First-principles data

Q: What does DFT (r2SCAN) give for In4PAsSb2 (space group I-4)?
A: The calculated gap between filled and empty levels is 0.150 eV.

Task: estimate the PW91 result for a neutral Vac_Si center (site 1 of 3) in silicon carbide (space group No. 156) (calculated in a cell of 24 atoms).
Answer: calculated gap between filled and empty levels 0.336 eV